Q: What does GW (G0W0 from PBE) give for zinc-blende BeS in F-43m?
A: The calculated smallest direct gap is 7.252 eV.

Experiment gives CdGa2S4 (I-4) a smallest direct gap of 3.25 eV (thiogallate, 300 K, forbidden transition, optical).
Q: What does HSE06 give for defect chalcopyrite CdGa2S4?
A: The calculated smallest direct gap is 3.350 eV.

Q: What does LDA give for MgZn5Se6 in P3m1 (in the unit cell of MgZn5S6)?
A: The calculated smallest direct gap is 2.265 eV.

Task: estimate the r2SCAN result for InBr2I in P63/mmc (in the unit cell of GaBr2I).
Answer: calculated smallest direct gap 0.957 eV

Q: What does rVV10 give for BaBi2O4 in R-3m?
A: The calculated smallest direct gap is 1.998 eV.

Task: estimate the RS-DDH result for K2ZrTeO6 in Fm-3m.
Answer: calculated smallest direct gap 4.937 eV

Task: estimate the mBEEF result for LiAuH2 in R-3m (-3% uniaxial strain parallel to [0001]).
Answer: calculated smallest direct gap 0.956 eV

Q: What does HSE06 give for CuAl2PSe2 in I-4m2?
A: The calculated smallest direct gap is 2.085 eV and the hole mass (harmonic mean over directions) is 0.477 m_e.

Experimentally, unstrained BaTiO3 (P4mm) has a smallest direct gap of 3.05 eV (298 K, optical absorption).
Task: estimate the HSE06 result for orthorhombic perovskite BaTiO3 (+3.38% shear deformation between [100] and [001]).
Answer: calculated smallest direct gap 4.317 eV

Q: What does HSE06 give for YScInN3 in Imm2 (ε_biax = -0.5% in the (001) plane)?
A: The calculated smallest direct gap is 2.696 eV.

Task: estimate the HSE06 result for Cs2RbAsF6 in Fm-3m (+1.6% [110] uniaxial strain, lateral dimensions fixed).
Answer: calculated smallest direct gap 5.814 eV, energy relative to the unstrained cell 0.752 meV/atom and uniaxial stress, positive in tension 0.674 GPa

Q: What does HSE06 give for Ca4SeS5 in Cm?
A: The calculated smallest direct gap is 2.487 eV.

Q: What does LDA give for Ca2CN2I2 in C2/m?
A: The calculated smallest direct gap is 3.642 eV.

Q: What does r2SCAN give for MgZnS2 in I-42d?
A: The calculated smallest direct gap is 3.406 eV.

Q: What does HSE06 give for MgAg2SnSe4 in I-42m?
A: The calculated smallest direct gap is 1.061 eV.

Q: What does HSE06 give for B4P2AsSb in Amm2 (P = 5 GPa)?
A: The calculated smallest direct gap is 1.383 eV.

Task: estimate the DD-RSH-CAM result for CB4Cl6O in R3m (P = 3 GPa).
Answer: calculated smallest direct gap 6.940 eV

Q: What does PBEsol give for MgCd2HgTe4 in Pm?
A: The calculated smallest direct gap is 0.489 eV.

Q: What does HSE06 give for chalcopyrite ZnSnN2 (ε_biax = -0.5% in the (001) plane)?
A: The calculated smallest direct gap is 1.228 eV, the energy relative to the unstrained cell is 0.374 meV/atom and the mean in-plane stress, positive in tension is -0.892 GPa.

Task: estimate the PBEsol result for Ge3SnO8 in P2/m.
Answer: calculated smallest direct gap 1.171 eV

Task: estimate the HSE06 result for LiZn2GaSe4 in I-42m.
Answer: calculated smallest direct gap 2.696 eV

Q: What does r2SCAN give for BaZnTe2O7 in Ama2 (at 5 GPa)?
A: The calculated smallest direct gap is 2.492 eV.

Task: estimate the PBEsol+D3(BJ) result for RbLiSO4 in F-43m (in the unit cell of CsLiSO4).
Answer: calculated smallest direct gap 5.069 eV

Q: What does RS-DDH give for CsAuMgTe2 in Cmme (ε_biax = -1.5% in the (010) plane)?
A: The calculated smallest direct gap is 3.495 eV.